Calculated properties

crystal & symmetry & system & functional & calculated band-gap energy [eV] \\
\hline
MnRh2Si & Fm-3m & - & DFT (PBEsol) & 0.00 \\
Mg2HfPb & P4/mmm & - & LAK & 0.00 \\
PS$_3$Sb & Pmn2$_1$ & - & r2SCAN+D3(BJ) & 0.88 \\
(0001)-oriented Ir$_2$Rh surface & P$\bar{3}$m1 & 19.8 Å thick film & HSEsol & 0.00 \\
(100)-oriented CoPt$_2$W surface & I4/mmm & 3.8 Å thick film & HSE03 & 0.00 \\
(010)-oriented CdGeN$_2$ surface & Pna2$_1$ & 13.7 Å thick film & hybrid DFT (HSE06) & 2.14 \\
(100)-oriented Ga$_2$In$_3$P$_5$ surface & Imm2 & 8.0 Å thick film & HSEsol & 1.85 \\
(11$\bar{2}$0)-oriented InPSZn surface & R3m & 4.0 Å thick film & r2SCAN+D3(BJ) & 2.59 \\